[WC] Co4Cu3Ag (P-6m2, hexagonal): density of states within about 0.4 eV of the Fermi level = 1.018 states/eV per atom, spin polarisation near the Fermi level = -64.60 %, largest spin moment on one atom = 1.598 μB
[HSE06] TiPBr (P3m1, trigonal), sheet, 3-layer slab: computed band gap = 0.73 eV
[PBE] Be5Fe2Al4 (C2/m), Zn substituting for Be (site 3 of 3), 1 in 15: density of states within about 0.4 eV of the Fermi level = 0.379 states/eV per atom
[optB86b-vdW] CuAl3 (P4/mmm, tetragonal), neutral aluminum antisite on the copper site, 32-atom host supercell, Cu-rich regime (remark: doubtful: it includes the strain energy of another functional's geometry): formation energy = 0.69 eV
[PBEsol] Na4ZnHg3As4 (I-42m, tetragonal): highest zone-centre vibration of the computed cell = 182.0 cm⁻¹, energy of mixing from NaZnAs and NaHgAs in the P4/nmm structure = 8.790 meV/atom
[r2SCAN] In6P4SbAs (P2), Sn substituting for In (next to 1 As, 2 P and 1 Sb), 1 in 12: computed widest gap near the Fermi level = 0.205 eV, computed gap between filled and empty levels = 0.000 eV
[PBE] NiCr2Te4 (C2/m, monoclinic): formation energy = -0.16 eV/atom
[HSE06@PBE] ordered Sn0.5Ge0.5Se (P21/m, monoclinic), sheet, thickness 1 layer: computed smallest direct gap = 1.587 eV
[PBE] Tl4In4ICl3Br4 (I4mm, tetragonal): formation energy = -0.81 eV/atom
[PBE+D3(BJ)] sodium bismuth sulfide (NaBiS2) (Fdd2, orthorhombic), (1 0 0) surface, film thickness 10.2 Å (remark: doubtful: it includes the strain energy of another functional's geometry): surface energy = 0.70 J/m2
[MACE-MPA-0 (machine-learned potential)] NaLiTa2O6 (R3, rhombohedral): bulk modulus = 103 GPa
[PBE] Si6Ge5Sn (P3m1, trigonal), neutral missing silicon atom (site 4 of 6), calculated in a cell of 36 atoms (remark: doubtful: the moment doesn't fit the electron count, so bands are partly filled on this k-mesh): net spin moment of the cell = 0.667 μB, largest spin moment on one atom = 0.040 μB